Simulation summary

* orthorhombic ScTi2N3 [Immm, #71], neutral N-site vacancy (VN), N-rich: r2SCAN meta-GGA formation energy 3.4 eV
* monoclinic Os3As2S4 [P2_1/c, #14]: r2SCAN meta-GGA density 9.83 g/cm³, energy above competing phases 103 meV/atom, cohesive energy 5.01 eV/atom
* trigonal ScAlP2 [P3m1, #156]: r2SCAN meta-GGA volume 20 Å³/atom
* orthorhombic Ni3Rh2AgGa4Bi [Cmcm, #63], (010) slab, spin polarization neglected: r2SCAN meta-GGA work function 4.1 eV
* NbOI3 [C2], (101) surface: r2SCAN+rVV10 surface energy 0.2 J/m2
* rhombohedral Sc3MoO6 [R-3, #148]: r2SCAN+U shear modulus 75 GPa, Young's modulus 197 GPa
* CrO(PO4) [P4/n]: HSE06 hybrid DFT theoretical least direct gap 3.29 eV
* monoclinic BiMg8RhSn14O40 [Pm, #6]: r2SCAN meta-GGA formation energy -2.0 eV/atom
* monoclinic Ca3Mg5F16 [P2/c, #13], F-site vacancy (VF): the study of a defect (r2SCAN+rVV10, against HSE06's band edges) defect's formation energy in mid-gap, under the growth that favours it -1.53 eV
* trigonal Sc2In2Zr2N3 [P-3m1, #164]: r2SCAN meta-GGA magnetic moment 0.0 μB/atom
* rhombohedral Li2BiTaO6 [R3, #146]: r2SCAN+rVV10 formation energy -2.2 eV/atom
* tetragonal KAlTe2 [I-42d, #122]: r2SCAN+rVV10 volume 35 Å³/atom
* tetragonal KTa14Nb4Se4 [P4/mmm, #123]: r2SCAN meta-GGA volume 20 Å³/atom
* tetragonal RbNi12CuZn9Sb2 [P4mm, #99]: r2SCAN meta-GGA shear modulus 43 GPa, Young's modulus 111 GPa
* trigonal Ca3TeSe2 [P-3m1, #164]: the study of doping limits (r2SCAN+rVV10, against HSE06's band edges) n-type doping limit below the conduction-band bottom -1.19 eV, p-type doping limit above the valence-band top -0.58 eV, higher doping limit -0.58 eV
* triclinic Ag13Zn2 [P-1, #2], (010) slab: r2SCAN meta-GGA surface energy 1.0 J/m2